Lu2ZrO5 (lutetium zirconium oxide) [Cmcm], point defect Nb_Zr | r2SCAN with HSE06 band edges | ZPL energy for hole capture by the 0 charge state 4.22 eV
corundum-type Nb2Mg4O9, point defect Nb_Mg, 4d site at (1/3, 2/3, 0.31) | r2SCAN with HSE06 band edges | ZPL energy for hole capture by the +2 charge state 3.50 eV | Franck–Condon relaxation energy on hole trapping by the +2 charge state 1.17 eV | mean phonon energy ħω for hole capture at q = +2 71 meV | lower bound on the Huang–Rhys factor S for hole capture in charge state +2 16.5 | ΔEb (classical, nonradiative hole capture, q = +2) 1.16 eV | PL peak position for radiative hole capture by the +2 charge state 2.33 eV
wolframite-type TaScO4 [P2/c], point defect W_Ta | r2SCAN with HSE06 band edges | ZPL energy for hole capture by the 0 charge state 4.20 eV
V2O11Se2 [C2/c], point defect Ti_V | r2SCAN with HSE06 band edges | ZPL (e⁻ capture at q = 0) 1.94 eV
M-type LuTaO4 [C2/c], W on Ta's site | r2SCAN with HSE06 band edges | ZPL energy for hole capture by the 0 charge state 3.94 eV | Franck–Condon relaxation energy on hole trapping by the 0 charge state 0.94 eV | mean phonon energy ħω for hole capture at q = 0 82 meV | lower bound on the Huang–Rhys factor S for hole capture in charge state 0 11.4 | ΔEb (classical, nonradiative hole capture, q = 0) 2.41 eV | PL peak position for radiative hole capture by the 0 charge state 3.00 eV
ZnSn2O5 (zinc tin oxide) [Cmcm], point defect O_i | r2SCAN with HSE06 band edges | ZPL (e⁻ capture at q = +1) 1.91 eV
Lu2WO6 [P212121], W on Lu's site, site 4a at 0.01 0.1 0.47 | r2SCAN with HSE06 band edges (remark: further charges may be stable) | ZPL energy for hole capture by the +2 charge state 3.36 eV | Franck–Condon relaxation energy on hole trapping by the +2 charge state 0.85 eV | mean phonon energy ħω for hole capture at q = +2 76 meV | lower bound on the Huang–Rhys factor S for hole capture in charge state +2 11.2 | ΔEb (classical, nonradiative hole capture, q = +2) 1.85 eV | PL peak position for radiative hole capture by the +2 charge state 2.51 eV
alpha-PbO [P4/nmm], point defect C_O | r2SCAN+rVV10 with HSE06 band edges (remark: further charges may be stable) | ZPL (e⁻ capture at q = +3) 1.11 eV | dFC (electron capture, initial charge state +3) 0.38 eV | ⟨ħω⟩ (e⁻ capture, initial q = +3) 67 meV | classical energy barrier to non-radiative electron capture by the defect in charge state +3 0.35 eV | photoluminescence peak energy for radiative recombination of a conduction-band electron with the defect in charge state +3 0.73 eV | photoluminescence linewidth at 300 K for recombination of a conduction-band electron with the defect in charge state +3 0.41 eV
ZnInGaO4 (zinc indium gallium oxide) [R3m], point defect Pt_Zn | DFT-HSE06 (remark: further charges may be stable) | ZPL (e⁻ capture at q = +2) 1.85 eV | dFC (electron capture, initial charge state +2) 1.10 eV | ⟨ħω⟩ (e⁻ capture, initial q = +2) 61 meV | classical energy barrier to non-radiative electron capture by the defect in charge state +2 0.13 eV | photoluminescence peak energy for radiative recombination of a conduction-band electron with the defect in charge state +2 0.75 eV | photoluminescence linewidth at 300 K for recombination of a conduction-band electron with the defect in charge state +2 0.67 eV
molybdenite (MoS2) [P6_3/mmc], point defect Bi_Mo | DFT-HSE06 (remark: further charges may be stable) | ZPL (e⁻ capture at q = 0) 1.05 eV | dFC (electron capture, initial charge state 0) 0.03 eV | photoluminescence peak energy for radiative recombination of a conduction-band electron with the defect in charge state 0 1.03 eV | photoluminescence linewidth at 300 K for recombination of a conduction-band electron with the defect in charge state 0 0.09 eV
AlV3O9 (aluminum vanadium oxide) [C2/c], vanadium-on-aluminum antisite | r2SCAN with HSE06 band edges (remark: further charges may be stable) | ZPL (e⁻ capture at q = +2) 2.18 eV | dFC (electron capture, initial charge state +2) 0.46 eV | ⟨ħω⟩ (e⁻ capture, initial q = +2) 103 meV | photoluminescence peak energy for radiative recombination of a conduction-band electron with the defect in charge state +2 1.72 eV | photoluminescence linewidth at 300 K for recombination of a conduction-band electron with the defect in charge state +2 0.52 eV
Ca2Zr3O8 (calcium zirconium oxide) [C2/m], vanadium atom occupying a zirconium lattice site, Wyckoff position 4h (0, 0.26, 0.5) | r2SCAN with HSE06 band edges | ZPL energy for hole capture by the 0 charge state 2.88 eV | Franck–Condon relaxation energy on hole trapping by the 0 charge state 1.10 eV | mean phonon energy ħω for hole capture at q = 0 68 meV | lower bound on the Huang–Rhys factor S for hole capture in charge state 0 16.1 | ΔEb (classical, nonradiative hole capture, q = 0) 0.72 eV | PL peak position for radiative hole capture by the 0 charge state 1.78 eV
tetragonal zircon VBiO4 [I4_1/amd], vanadium-on-bismuth antisite | r2SCAN with HSE06 band edges | ZPL energy for hole capture by the 0 charge state 1.95 eV
MgCN2 [R-3m], Ce on Mg's site | r2SCAN with HSE06 band edges | ZPL energy for hole capture by the 0 charge state 3.71 eV | Franck–Condon relaxation energy on hole trapping by the 0 charge state 1.45 eV | mean phonon energy ħω for hole capture at q = 0 58 meV | lower bound on the Huang–Rhys factor S for hole capture in charge state 0 24.9 | ΔEb (classical, nonradiative hole capture, q = 0) 0.88 eV | PL peak position for radiative hole capture by the 0 charge state 2.26 eV
K3Ge(OH)S3·H2O [P-1], Sb on Ge's site | r2SCAN with HSE06 band edges (remark: further charges may be stable) | ZPL energy for hole capture by the -1 charge state 2.30 eV | Franck–Condon relaxation energy on hole trapping by the -1 charge state 1.02 eV | mean phonon energy ħω for hole capture at q = -1 54 meV | ΔEb (classical, nonradiative hole capture, q = -1) 0.41 eV | PL peak position for radiative hole capture by the -1 charge state 1.28 eV | luminescence band width at 300 K for capture of a hole by the defect with charge -1 0.62 eV
cubic double perovskite WMgBa2O6, point defect Ba_Mg | r2SCAN with HSE06 band edges | ZPL (e⁻ capture at q = +1) 3.13 eV | dFC (electron capture, initial charge state +1) 1.56 eV | ⟨ħω⟩ (e⁻ capture, initial q = +1) 54 meV | classical energy barrier to non-radiative electron capture by the defect in charge state +1 0.40 eV | photoluminescence peak energy for radiative recombination of a conduction-band electron with the defect in charge state +1 1.57 eV | photoluminescence linewidth at 300 K for recombination of a conduction-band electron with the defect in charge state +1 0.77 eV
La4SiO8 [Pnma], point defect Si_i | r2SCAN with HSE06 band edges (remark: further charges may be stable) | ZPL (e⁻ capture at q = +3) 2.96 eV
ordered Hf0.5Ti0.5O2 [P-1], point defect Ti_Hf | r2SCAN with HSE06 band edges | ZPL energy for hole capture by the -1 charge state 4.01 eV
Dy2OS2 [P2_1/c], point defect S_i | r2SCAN with HSE06 band edges (remark: further charges may be stable) | ZPL energy for hole capture by the -2 charge state 2.14 eV | Franck–Condon relaxation energy on hole trapping by the -2 charge state 0.92 eV | mean phonon energy ħω for hole capture at q = -2 30 meV | PL peak position for radiative hole capture by the -2 charge state 1.22 eV